| formula | space group | functional | volume [Å³ per atom] |
|---|---|---|---|
| WVCrO$_{6}$ | No. 102 | DFT-r2SCAN | 10.4 |
| CuNb$_{2}$ | No. 129 | DFT-r2SCAN | 16.1 |
| Mn$_{2}$Ni$_{3}$Mg$_{8}$O$_{13}$ | No. 2 | r²SCAN+U | 9.5 |
| ordered Ga$_{1.5}$Al$_{0.5}$O$_{3}$ | No. 148 | DFT-HSE06 | 9.3 |